{"compound": "SrPdAu4", "space_group": "F-43m", "method": "r2SCAN meta-GGA", "DOS at EF [per eV per atom]": 0.22}
{"compound": "monoclinic Ca2Rh2GaSn3", "space_group": "Cm, monoclinic", "method": "r2SCAN meta-GGA", "electric field gradient Vzz at Ga [×10²¹ V/m²]": 8.16, "η of the EFG at Ga": 0.14, "absolute value of eQV_zz/h at the gallium nucleus [MHz]": 33.8, "max. NQR freq. (Ga) [MHz]": 16.9}
{"compound": "orthorhombic Sc6RhIn5", "space_group": "Cmmm, orthorhombic", "method": "r2SCAN meta-GGA", "calculated energy band gap [eV]": 0.00}
{"compound": "TiTaCuAu", "space_group": "P4mm", "method": "r2SCAN meta-GGA", "plasma frequency [eV]": 3.33, "root mean square (RMS) electron velocity on the Fermi surface [×10⁵ m/s]": 4.15, "ρ0λ product [×10⁻¹⁶ Ω m²]": 19.5, "ħω_p,min [eV]": 1.67, "maximum plasma frequency [eV]": 3.91, "resistivity–mean free path product along the best axis [×10⁻¹⁶ Ω m²]": 14.2}
{"compound": "Z-phase CrNbN", "method": "r2SCAN meta-GGA", "remark": "With all its spins parallel, the crystal lies 50 meV per spin above this order in r2SCAN, which is far less than in the model. So its spins don't follow the model, and none of these values can be relied on", "mean local plus induced spin moment per Cr atom [μ_B]": 0.99}
{"compound": "rhombohedral Th3CmO8", "space_group": "R-3m, rhombohedral", "method": "r2SCAN meta-GGA", "ε2 at 0.5 eV excluding the intraband (Drude) term": 0.49, "ε2 at 0.75 eV excluding the intraband (Drude) term": 0.24, "ε2 at 1 eV excluding the intraband (Drude) term": 0.52, "ε2 at 1.25 eV excluding the intraband (Drude) term": 0.76, "ε2 at 1.5 eV excluding the intraband (Drude) term": 1.2, "ε2 at 2 eV excluding the intraband (Drude) term": 1.1}
{"compound": "monoclinic La2Ir2Sn", "space_group": "C2/c, monoclinic", "method": "r2SCAN meta-GGA", "volume [A^3/atom]": 23.7}
{"compound": "tetragonal Li2CaLaF8", "space_group": "I-4, tetragonal", "method": "r2SCAN meta-GGA", "NN Li–F separation [Å]": 1.87, "NN Ca–F separation [Å]": 2.34, "NN La–F separation [Å]": 2.40}
{"compound": "Ba3YSn2O9", "space_group": "P-3m1", "method": "r2SCAN meta-GGA", "Ba 5d projected DOS at the Fermi level (states/eV per Ba atom)": 0.034, "Y 4d projected DOS at the Fermi level (states/eV per Y atom)": 0.010, "Sn 5s projected DOS at the Fermi level (states/eV per Sn atom)": 0.00, "Sn 5p projected DOS at the Fermi level (states/eV per Sn atom)": 0.006, "O 2p projected DOS at the Fermi level (states/eV per O atom)": 0.63}
{"compound": "ZnVO(SeO3)2", "space_group": "P21/c", "method": "r2SCAN+U shifted to the HSE06 gap", "refractive index along c* at a wavelength of 589 nm": 1.88, "n (E ∥ b, λ = 589 nm)": 1.92, "refractive index along the a axis at 589 nm": 1.96}
{"compound": "monoclinic Ba2GaSn", "space_group": "P2_1/m, monoclinic", "method": "r2SCAN meta-GGA", "avg. Bader charge (Ba) [e]": 1.17, "avg. Bader charge (Ga) [e]": -0.97, "avg. Bader charge (Sn) [e]": -1.37}
{"compound": "orthorhombic YZrAg", "space_group": "Cmcm, orthorhombic", "method": "r2SCAN meta-GGA", "remark": "metallic, and in good metals electrons carry most of the heat", "ratio of bulk to shear moduli (K/G)": 2.25, "vl [km s⁻¹]": 4.26, "shear-wave speed cs [km s⁻¹]": 2.25, "average sound velocity [km s⁻¹]": 2.51, "characteristic Debye temperature Θ [K]": 260, "κL,min [W/m·K]": 0.59}
{"compound": "monoclinic Ti2Ni2Cu3", "space_group": "C2/m, monoclinic", "method": "r2SCAN meta-GGA", "avg. Bader charge (Ti) [e]": 1.39, "avg. Bader charge (Ni) [e]": -0.75, "avg. Bader charge (Cu) [e]": -0.43}
{"compound": "rhombohedral Sc4AgAu3", "space_group": "R-3m, rhombohedral", "method": "r2SCAN meta-GGA", "NN Sc–Au separation [Å]": 2.86, "NN Sc–Ag separation [Å]": 2.95}
{"compound": "Tl3VBr7", "space_group": "C2", "method": "r2SCAN+U+rVV10", "absolute value of the spin moment μS at the V site (SOC included) [μ_B]": 1.78, "net spin magnetic moment including spin–orbit interaction [μB per formula unit]": 1.05}
{"compound": "triclinic C8H24Ge2InP", "space_group": "P-1, triclinic", "method": "r2SCAN+rVV10", "Bader volume averaged over In sites [Å³]": 21.4, "Bader volume averaged over Ge sites [Å³]": 13.1, "Bader volume averaged over C sites [Å³]": 13.4, "Bader volume averaged over P sites [Å³]": 28.4, "Bader volume averaged over H sites [Å³]": 7.3}
{"compound": "LaWO4F", "space_group": "C2/m", "method": "r2SCAN meta-GGA", "per-atom electron population of the occupied O(2p) states": 4.7, "centre of gravity of the occupied O 2p states with respect to the top of the valence band [eV]": -1.73, "per-atom electron population of the occupied F(2p) states": 5.5, "centre of gravity of the occupied F 2p states with respect to the top of the valence band [eV]": -1.76}
{"compound": "Sc2Fe5GeB2", "space_group": "P4/mbm", "method": "r2SCAN meta-GGA", "plasma frequency [eV]": 3.19, "root mean square (RMS) electron velocity on the Fermi surface [×10⁵ m/s]": 3.14, "ρ0λ product [×10⁻¹⁶ Ω m²]": 18.3, "ħω_p,min [eV]": 2.50, "maximum plasma frequency [eV]": 4.24, "resistivity–mean free path product along the best axis [×10⁻¹⁶ Ω m²]": 11.9}
{"compound": "orthorhombic YSc2RhGa3Ge2", "space_group": "Amm2, orthorhombic", "method": "r2SCAN meta-GGA", "shear modulus of elasticity [GPa]": 69.8, "tensile modulus [GPa]": 172, "Poisson coefficient": 0.23, "mass density [g cm⁻³]": 6.52, "incompressibility K [GPa]": 105, "universal anisotropy factor AU": 0.22}
{"compound": "monoclinic La3Mg2Pd4", "space_group": "C2/m, monoclinic", "method": "r2SCAN meta-GGA", "Bader volume averaged over La sites [Å³]": 23.3, "Bader volume averaged over Mg sites [Å³]": 8.1, "Bader volume averaged over Pd sites [Å³]": 31.6}
{"compound": "MnCo4Zn2", "space_group": "Cmmm", "method": "r2SCAN meta-GGA", "absolute value of eQV_zz/h at the zinc nucleus [MHz]": 5.26, "max. NQR freq. (Zn) [MHz]": 1.57}
{"compound": "SrMgCu2Si2", "space_group": "P-3m1", "method": "r2SCAN meta-GGA", "volume [A^3/atom]": 18.2}
{"compound": "tetragonal MnCuAl2", "space_group": "P4/mmm, tetragonal", "method": "r2SCAN meta-GGA", "L*": 77, "a* coordinate in CIELAB color space": -2, "CIELAB b* (+ yellow, − blue)": 2, "CIELAB chroma": 3}
{"compound": "DySCl", "space_group": "P21/c", "method": "r2SCAN shifted to the HSE06 gap", "remark": "4f levels left out", "direct absorption edge (α = 1 μm⁻¹) [eV]": 3.90, "calculated absorption edge offset above Eg [eV]": 0.14, "direct absorption edge (α = 10 μm⁻¹) [eV]": 3.99, "direct absorption coefficient at 589 nm [per μm]": 0.00, "ideal solar cell efficiency for a 0.5 μm thick absorber with direct absorption only [%]": 0.1}